At the r2SCAN+rVV10 level, the (110) face of ordered Hf0.5Ti1.5Pd (P4mm) (slab thickness = 4.4 Å) shows an E_vac − EF of 4.21 eV.

At the DD-r2SCANH level, ordered Hf0.5Zr0.5Si0.5Ge0.5O4 (I-4m2) shows a calculated band gap Eg of 7.78 eV.

According to DFT (PBEsol), the Ni_Cr^× defect in CrNi3Te4 (P-43m) (supercell size: 32 atoms) has an average DOS within approximately ±0.4 eV of the Fermi level of 0.808 states/eV per atom, a net magnetic moment of the simulation cell (spin only) of 0.000 μ_B and a largest local magnetic moment (spin contribution) of 0.000 μ_B.

According to HSE06 hybrid DFT, Ag2ZnSiSe2Te2 (Fmm2) has a calculated band gap Eg of 0.74 eV.